CuIrMg2 (Fm-3m)
functional: DFT (r2SCAN)
modulus of rigidity (G): 29 GPa
Young's modulus: 80 GPa

Ir2YB (P6_222)
functional: DFT (PBE)
modulus of rigidity (G): 34.2 GPa
Young's modulus: 97 GPa

Ni3Si (P6_3/mmc)
functional: DFT (r2SCAN)
modulus of rigidity (G): 79 GPa
Young's modulus: 213 GPa
experiment: Ni3Si (Pm-3m): Young's modulus = 139.3 GPa

VS (P-6m2)
functional: DFT (PBE)
modulus of rigidity (G): 119.1 GPa
Young's modulus: 289 GPa

NiLuP (P6_3/mmc)
functional: DFT (r2SCAN)
modulus of rigidity (G): 68 GPa
Young's modulus: 176 GPa

InNi4Sc (F-43m)
functional: DFT (r2SCAN)
modulus of rigidity (G): 69.9 GPa
Young's modulus: 184 GPa

YCeCSe (R3m)
functional: DFT (PBE)
modulus of rigidity (G): 58 GPa
Young's modulus: 143 GPa

MgZr3Te6 (R-3)
functional: DFT (r2SCAN)
modulus of rigidity (G): 27.2 GPa
Young's modulus: 66 GPa

HgSiF6 (R-3)
functional: r2SCAN+rVV10
modulus of rigidity (G): 17 GPa
Young's modulus: 45 GPa

HfScGe4 (Amm2)
functional: DFT (r2SCAN)
modulus of rigidity (G): 72 GPa
Young's modulus: 175 GPa

RuSrSi (P4/nmm)
functional: DFT (r2SCAN)
modulus of rigidity (G): 29 GPa
Young's modulus: 68 GPa

Sc2Y5B13 (Pm)
functional: DFT (PBE)
modulus of rigidity (G): 114 GPa
Young's modulus: 270 GPa

SrSi7P10 (P1)
functional: DFT (r2SCAN)
modulus of rigidity (G): 36.3 GPa
Young's modulus: 90 GPa

RuZrTe (F-43m)
functional: DFT (r2SCAN)
modulus of rigidity (G): 67 GPa
Young's modulus: 175 GPa

WGdC2 (Pnma)
functional: DFT (r2SCAN)
modulus of rigidity (G): 115.4 GPa
Young's modulus: 292 GPa

O1-CoO2 (P-3m1)
functional: r2SCAN+U
modulus of rigidity (G): 35 GPa
Young's modulus: 87 GPa

Zr6Co2Cu (I4/mcm)
functional: DFT (r2SCAN)
modulus of rigidity (G): 21 GPa
Young's modulus: 59 GPa

Mo3WLaN5 (Pmmm)
functional: DFT (r2SCAN)
modulus of rigidity (G): 172 GPa
Young's modulus: 419 GPa

GaNaH4 (P3_121)
functional: DFT (r2SCAN)
modulus of rigidity (G): 8.8 GPa
Young's modulus: 22 GPa

MoRbAs (P6_3/m)
functional: DFT (r2SCAN)
modulus of rigidity (G): 10 GPa
Young's modulus: 24 GPa

ZnLiGe (P-6m2)
functional: DFT (r2SCAN)
modulus of rigidity (G): 38.7 GPa
Young's modulus: 95 GPa

OsBiS (P2_1/c)
functional: r2SCAN+rVV10
modulus of rigidity (G): 92 GPa
Young's modulus: 229 GPa

AgAuSe (Pnma)
functional: r2SCAN+rVV10
modulus of rigidity (G): 12 GPa
Young's modulus: 34 GPa

InNi2Nb2 (P4/mbm)
functional: DFT (r2SCAN)
modulus of rigidity (G): 56.9 GPa
Young's modulus: 155 GPa